{"formula": "orthorhombic Al2InLa2Sb", "sg": "Imm2, no. 44", "case": "(001) biaxial strain, ε = -3%", "xc": "GGA-PBEsol", "mean atomic volume [Å3/atom]": 25.2}
{"formula": "rhombohedral ordered Ta0.75Nb0.25Co2", "sg": "R3m, no. 160", "case": "spin polarization neglected", "xc": "GGA-PBE", "mean atomic volume [Å3/atom]": 12.6}
{"formula": "tetragonal O6PbSrTi2", "sg": "P4/mmm, no. 123", "xc": "r²SCAN", "mean atomic volume [Å3/atom]": 12.1}
{"formula": "hexagonal ordered Ta0.5Nb0.5Co3", "sg": "P-6m2, no. 187", "xc": "MACE-MPA-0 (machine-learned potential)", "mean atomic volume [Å3/atom]": 12.2}